the gas-phase dissociative ionization e⁻ + GeEtCl3 → GeCl3⁺ + C2H5 + 2 e⁻ by B2GP-PLYP-D3(BJ)//ωB97X-D3(BJ) (remark: not checked against measurements) → thermochemical threshold energy at 0 K 11.72 eV
gas-phase dissociative electron attachment e⁻ + GeCl2(NHMe2) → GeCl(NHMe2)⁻ (as loosely held pieces) + Cl by B2GP-PLYP-D3(BJ)//ωB97X-D3(BJ) (remark: not checked against measurements) → thermochemical threshold energy at 0 K 3.68 eV
amorphous SiO2 with 4.1 OH per nm², bis(ethylbenzene)molybdenum adsorbed on a full inhibitor layer of butylphosphonic acid (bound by BuPO3H2 + OH* → PC4H10O3* + H2O; 3.4 per nm²), less one molecule per cell,, 1.45 nm² cell by transition-state theory on HSE06-D3(BJ)//r2SCAN+rVV10 (remark: not checked against measurements; a better pose may have been missed; one patch of a glass that a learned potential made; the slab has a lower form; with estimated vibrations) → Arrhenius activation energy of molecular desorption (250 °C) 0.83 eV, log10 of the rate constant of molecular desorption in s⁻¹ (150 °C) 8.6, log10 of the rate constant of molecular desorption in s⁻¹ (250 °C) 10.5, log10 of the rate constant of molecular desorption in s⁻¹ (350 °C) 11.7
Cu_Si in IrSi(011) (Si-terminated, top-plane site), axes b < a < c by rev-vdW-DF2 (remark: this method missed its lab check on pure metals) → substitution energy (Cu taken from solid Cu, Si returned to solid Si) 1.86 eV, segregation energy (from the like site 4.5 Å deep, negative if this site is favored) -0.67 eV
Y-doped, O-deficient tetragonal Hf0.25Zr0.75O2 (P42/nmc) with Y on 12.5% of cation sites and compensating vacancies on 3.12% of O sites, stress-free, one quasi-random Zr21Hf7Y4O62 cell by r2SCAN+rVV10 (remark: not checked against measurements; the tetragonal cell is distorted, and is tetragonal only on average) → Hill bulk modulus 190 GPa, Hill shear modulus 63 GPa
bare Si(100), with buckled dimers (p(2×2)), reaction SiH3Me → SiH2Me* + H* (SiH3Me = methylsilane), 1.18 nm² cell by r2SCAN+rVV10 → length of the new Si-Si bond in the product 2.34 Å, length of the new H-Si bond in the product 1.49 Å
L12 Au3Cu by LAK (remark: not checked against measurements) → Fermi surface area summed over both spins 31.4 Å⁻², mean Fermi velocity 12.4 ×10⁵ m/s, density of states at the Fermi level 0.272 states/(eV atom)
gas-phase reaction Se(OtBu)2 → Se(OtBu) + OtBu by a collision-limit estimate on ωB97M-V//PBE0-D3(BJ) (remark: not checked against measurements) → log10 of an upper bound on the high-pressure rate constant in s⁻¹ (200 °C) -6.4, log10 of an upper bound on the high-pressure rate constant in s⁻¹ (300 °C) -1.7, log10 of an upper bound on the high-pressure rate constant in s⁻¹ (400 °C) 1.6
rutile-phase TiO2 containing 2 Al and 2 Sb in place of Ti atoms per 8 formula units, lowest arrangement found, stress-free, space group Cmmm, the ideal rutile cell's axes a ≤ b, single domain at 0 K and fixed strain by PBEsol (remark: the same calculation in r2SCAN+rVV10 missed its lab check; undoped rutile TiO2 comes out much too soft) → permittivity between fields of ±1 MV/cm (along c) 90.1, polarization induced by 1 MV/cm (along c) 7.89 μC/cm², energy density stored at 1 MV/cm (along c) 3.84 J/cm³
an O vacancy near the interface of amorphous Al2O3 on amorphous InGaZn4O7, 1.4 Å into the amorphous InGaZn4O7 from interface 2, at a site bonded to 2 In + 2 Zn by HISS (remark: one site in one model; a metastable level in HSE06; the glass itself may hold the carrier; the same calculation in HSE06 missed its lab check) → transition level above valence band of amorphous InGaZn4O7 (+1/0) 2.59 eV
bare α-Al2O3(0001), Si atom (bonded to 2 H and 2 N, and to O of the surface) of intact adsorbed SiH2(NEt2)2, coverage 0.73 per nm² by r2SCAN ΔSCF on r2SCAN+rVV10 geometries (remark: its lab check passed, but had no case like this; partly dissociated, with a bond stretched by over 18%) → core-level Si 2p3/2 binding energy (from the vacuum level of the adsorbate-free surface, calibrated to one measured line) 106.48 eV
interstitial B at the coincidence interface of tetragonal MoSi2(110) with N-terminated TiN(111), most stable interstitial site, one solute atom per 0.71 nm², matched at 4:9 surface cells, rotated by 0.1°, TiN strained by 0.9% and 0.6% by r2SCAN (remark: not checked against measurements; an idealized interface, with no sites tried inside the TiN) → segregation energy from an interstitial site in bulk MoSi2 (negative if bound) -2.98 eV